Calculated properties

According to r²SCAN, 193Ir Mössbauer spectroscopy of IrMn3Sc2 (space group C2/m, #12) has an Ir Mössbauer isomer shift with respect to iridium metal of 1.52 mm/s.

According to r2SCAN+rVV10, 193Ir Mössbauer spectroscopy of Br2Cl2Ir (space group P2/m, #10) has an Ir Mössbauer isomer shift with respect to iridium metal of -1.14 mm/s.

At the r²SCAN level, 193Ir Mössbauer spectroscopy of Ge4IrRh3Y2 (space group P-4m2, #115) shows an Ir Mössbauer isomer shift with respect to iridium metal of -0.52 mm/s.

According to r²SCAN, 193Ir Mössbauer spectroscopy of IrLaNP (space group P4/nmm, #129) has an Ir Mössbauer isomer shift with respect to iridium metal of -0.79 mm/s.

At the r²SCAN level, 193Ir Mössbauer spectroscopy of CaIrPdY (space group F-43m, #216) shows an Ir Mössbauer isomer shift with respect to iridium metal of 1.99 mm/s and an Ir Mössbauer ΔE_Q of 0.00 mm/s.

At the r²SCAN level, the 193Ir Mössbauer spectrum of SrMgIrZn (space group R3m) shows an Ir Mössbauer isomer shift with respect to iridium metal of 0.96 mm/s.

At the r²SCAN level, the 193Ir Mössbauer spectrum of MgVRuIr (space group F-43m) shows an Ir Mössbauer isomer shift with respect to iridium metal of 0.91 mm/s and an Ir Mössbauer ΔE_Q of 0.00 mm/s.

According to r2SCAN+rVV10, 193Ir Mössbauer spectroscopy of IrLa6S5 (space group C2/m, #12) has an Ir Mössbauer isomer shift with respect to iridium metal of 3.68 mm/s.

According to r2SCAN+rVV10, 193Ir Mössbauer spectroscopy of IrRhSr2 (space group Cm, #8) has an Ir Mössbauer isomer shift with respect to iridium metal of 2.35 mm/s.

At the r²SCAN level, 193Ir Mössbauer spectroscopy of CrB-type IrTh shows an Ir Mössbauer isomer shift with respect to iridium metal of 2.64 mm/s.

According to r²SCAN, 193Ir Mössbauer spectroscopy of IrMnZr2 (space group P4/mmm, #123) has an Ir Mössbauer isomer shift with respect to iridium metal of 1.82 mm/s.

According to r²SCAN, 193Ir Mössbauer spectroscopy of IrLi2Si3 (space group P63/mmc, #194) has an Ir Mössbauer isomer shift with respect to iridium metal of 0.35 mm/s.

At the r²SCAN level, 193Ir Mössbauer spectroscopy of B4Fe3Ir2Y2 (space group Fmmm, #69) shows an Ir Mössbauer isomer shift with respect to iridium metal of 0.28 mm/s.

According to r²SCAN, the 193Ir Mössbauer spectrum of La2Ir2Al (space group C2/c) has an Ir Mössbauer isomer shift with respect to iridium metal of 1.61 mm/s.

At the r2SCAN+rVV10 level, 193Ir Mössbauer spectroscopy of Br6IrPb (space group C2/m, #12) shows an Ir Mössbauer isomer shift with respect to iridium metal of -1.41 mm/s.

At the r²SCAN level, 193Ir Mössbauer spectroscopy of Ir2SrTa2 (space group I4/mmm, #139) shows an Ir Mössbauer isomer shift with respect to iridium metal of 2.77 mm/s.

According to r²SCAN, the 193Ir Mössbauer spectrum of Y3IrPt2Zn3 (space group P-62m) has an Ir Mössbauer isomer shift with respect to iridium metal of 1.21 mm/s.

According to r2SCAN+rVV10, 193Ir Mössbauer spectroscopy of Br12IrSc7 (space group R-3, #148) has an Ir Mössbauer isomer shift with respect to iridium metal of 3.94 mm/s.

According to r²SCAN, 193Ir Mössbauer spectroscopy of HfIr2LaTi (space group I-4m2, #119) has an Ir Mössbauer isomer shift with respect to iridium metal of 2.68 mm/s.

According to r²SCAN, 193Ir Mössbauer spectroscopy of Co3Ir (space group Pnma, #62) has an Ir Mössbauer isomer shift with respect to iridium metal of 0.97 mm/s.

According to r²SCAN, 193Ir Mössbauer spectroscopy of AlIr2SrTa (space group I-4m2, #119) has an Ir Mössbauer isomer shift with respect to iridium metal of 2.24 mm/s.

At the r2SCAN+rVV10 level, 193Ir Mössbauer spectroscopy of IrRbRhSb2 (space group I-4m2, #119) shows an Ir Mössbauer isomer shift with respect to iridium metal of -0.66 mm/s.

At the r²SCAN level, 193Ir Mössbauer spectroscopy of Ga2IrLa (space group P21/m, #11) shows an Ir Mössbauer isomer shift with respect to iridium metal of 0.69 mm/s.

According to r²SCAN, 193Ir Mössbauer spectroscopy of IrLa5Sn2 (space group Pbam, #55) has an Ir Mössbauer isomer shift with respect to iridium metal of 3.16 mm/s.

At the r²SCAN level, 193Ir Mössbauer spectroscopy of Ir2TaTi5 (space group P-4m2, #115) shows an Ir Mössbauer isomer shift with respect to iridium metal of 1.94 mm/s.

According to r²SCAN, the 193Ir Mössbauer spectrum of Ti8IrPd3 (space group P4/mmm) has an Ir Mössbauer isomer shift with respect to iridium metal of 1.38 mm/s.

According to r²SCAN, 193Ir Mössbauer spectroscopy of Ag2IrSc8 (space group C2/m, #12) has an Ir Mössbauer isomer shift with respect to iridium metal of 2.39 mm/s.

At the r²SCAN level, 193Ir Mössbauer spectroscopy of Ir2RuTe6 (space group C2/m, #12) shows an Ir Mössbauer isomer shift with respect to iridium metal of -0.62 mm/s.

At the r²SCAN level, 193Ir Mössbauer spectroscopy of CaGa9Ir2 (space group P6/mmm, #191) shows an Ir Mössbauer isomer shift with respect to iridium metal of 0.28 mm/s.

At the r²SCAN level, 193Ir Mössbauer spectroscopy of IrSc3Zn2 (space group Cmmm, #65) shows an Ir Mössbauer isomer shift with respect to iridium metal of 1.75 mm/s.

According to r²SCAN, 193Ir Mössbauer spectroscopy of FeIrO6Zn (space group P-31c, #163) has an Ir Mössbauer isomer shift with respect to iridium metal of 0.80 mm/s.

According to r²SCAN, the 193Ir Mössbauer spectrum of Sc2Co3Ir (space group R-3m) has an Ir Mössbauer isomer shift with respect to iridium metal of 1.68 mm/s.